DFT results

Crystal & Symmetry & System & Method & Result \\
\hline
BeGe₂N₄Zn & Pc, monoclinic & temperature: 900, bands: hse06, carriers: electrons, doping: 19 & AMSET without the carriers' screening of phonons (r2SCAN's bands fitted to HSE06's, with spin-orbit coupling) & n-type Seebeck coefficient S (10¹⁹ cm⁻³, 900 K, AMSET) -254 μV K⁻¹; AMSET-calculated power factor (PF) at 900 K, maximised over electron concentration 4.6 μW/(cm K²); n-type PF_max at 900 K (AMSET, best axis) 4.9 μW/(cm K²); n-type power factor anisotropy at 900 K (AMSET, best-axis peak over worst-axis value at the same doping) 1.1; peak dimensionless figure of merit for electron carriers at 900 K with an assumed phonon thermal conductivity κph 0.32 \\
Ga₄Sb₂SnTe & I4̄2m, tetragonal & - & AMSET without the carriers' screening of phonons (r2SCAN's bands fitted to HSE06's, with spin-orbit coupling) & n-type Seebeck coefficient S (10¹⁹ cm⁻³, 900 K, AMSET) -294 μV K⁻¹; inverse electron lifetime due to polar phonons in the impurity-free crystal at 900 K 16.8 per ps \\
As₄PbSiZn₂ & I4̄, tetragonal & - & AMSET without the carriers' screening of phonons (r2SCAN's bands fitted to HSE06's, with spin-orbit coupling) & n-type Seebeck coefficient S (10¹⁹ cm⁻³, 900 K, AMSET) -327 μV K⁻¹; inverse electron lifetime due to polar phonons in the impurity-free crystal at 900 K 29.4 per ps; Fröhlich scattering fraction for electrons in the impurity-free crystal at 900 K 84 %; electrical conductivity σ calculated with AMSET for 10¹⁹ cm⁻³ electron doping at 900 K 279 S/cm \\
In₂PSb & I4̄2d, tetragonal & - & AMSET without the carriers' screening of phonons (r2SCAN's bands fitted to HSE06's, with spin-orbit coupling) & n-type Seebeck coefficient S (10¹⁹ cm⁻³, 900 K, AMSET) -112 μV K⁻¹; inverse electron lifetime due to polar phonons in the impurity-free crystal at 900 K 21.2 per ps \\
Ba₃Mo₄O₁₆Sr & P4̄, tetragonal & temperature: 900, bands: hse06, carriers: electrons, doping: 19 & AMSET without the carriers' screening of phonons (r2SCAN's bands fitted to HSE06's, with spin-orbit coupling) & n-type Seebeck coefficient S (10¹⁹ cm⁻³, 900 K, AMSET) -593 μV K⁻¹; AMSET-calculated power factor (PF) at 900 K, maximised over electron concentration 0.6 μW/(cm K²); n-type PF_max at 900 K (AMSET, best axis) 0.8 μW/(cm K²); n-type power factor anisotropy at 900 K (AMSET, best-axis peak over worst-axis value at the same doping) 4.8; peak dimensionless figure of merit for electron carriers at 900 K with an assumed phonon thermal conductivity κph 0.05 \\
chalcopyrite As₂SnZn & I4̄2d, tetragonal & - & AMSET without the carriers' screening of phonons (r2SCAN's bands fitted to HSE06's, with spin-orbit coupling) & n-type Seebeck coefficient S (10¹⁹ cm⁻³, 900 K, AMSET) -146 μV K⁻¹; inverse electron lifetime due to polar phonons in the impurity-free crystal at 900 K 14.3 per ps; Fröhlich scattering fraction for electrons in the impurity-free crystal at 900 K 86 % \\
As₂STe₂ & R3̄m, rhombohedral & - & AMSET without the carriers' screening of phonons (r2SCAN's bands fitted to HSE06's, with spin-orbit coupling) & n-type Seebeck coefficient S (10¹⁹ cm⁻³, 900 K, AMSET) -329 μV K⁻¹; inverse electron lifetime due to polar phonons in the impurity-free crystal at 900 K 101.8 per ps \\
BeCd₄Te₅ & I4̄, tetragonal & - & AMSET without the carriers' screening of phonons (r2SCAN's bands fitted to HSE06's, with spin-orbit coupling) & n-type Seebeck coefficient S (10¹⁹ cm⁻³, 900 K, AMSET) -188 μV K⁻¹; inverse electron lifetime due to polar phonons in the impurity-free crystal at 900 K 96.1 per ps; Fröhlich scattering fraction for electrons in the impurity-free crystal at 900 K 93 % \\